{"formula": "SiO2(101) (α-cristobalite, single SiOH: 4.9 nm⁻²)", "case": "C atom (in C6H17HfN2O; bonded to 3 H and C; one of 2 alike) of the adsorbed product of the step O-Hf(NEtMe)3* + H2O → O-Hf(NEtMe)2(OH)* + HNEtMe (earlier: Hf(NEtMe)4 binds at O-H and loses NEtMe as HNEtMe), coverage 0.61 per nm²", "xc": "r2SCAN+rVV10", "remark": "the product may have lower forms", "bond length C-H [Å]": 1.09, "bond length C-C [Å]": 1.53, "height above the adsorbate-free surface's top heavy atom [Å]": 1.7}